{"compound": "low-density non-crystalline InGaZnO4 (mass density 4.75 g/cm³)", "system": "O atom (bonded to 2 Ga and 1 Zn at 1.86 to 1.95 Å), sample 6, generated by quenching, no defect introduced", "method": "r2SCAN", "remark": "such values missed their lab check; a learned potential made the glass", "¹⁷O C_Q [MHz]": 5.75, "asymmetry ηQ of the quadrupole coupling tensor": 0.27}